When MgZnF4 in Cmmm is calculated with LDA, the average volume per atom is 10.7 A^3/atom.
When NiCuAl2 in P4/mmm (+2% uniaxial strain along [001]) is calculated with PBEsol, the a-axis length is 2.862 Å, the length of lattice vector c is 6.005 Å, the D_calc is 5.949 g/cm3, the ⟨d_NN⟩ is 2.499 Å, the min. Cu–1NN distance is 2.563 Å and the longest center-to-vertex distance in the Cu coordination polyhedron is 3.002 Å.
When PdNi in R-3m (-0.75% biaxial strain in the (0001) plane) is calculated with revTPSS, the electronic DOS in a window of about ±0.2 eV centered on the Fermi energy is 1.320 states/eV per atom, the average v_F is 3.157 10⁵ m/s, the spin polarisation of the electronic states near the Fermi level is -73.00 % and the largest local magnetic moment (spin contribution) is 0.803 μ_B.
When RuNbO4 in Cmmm is calculated with PBEsol, the average volume per atom is 11.0 A^3/atom.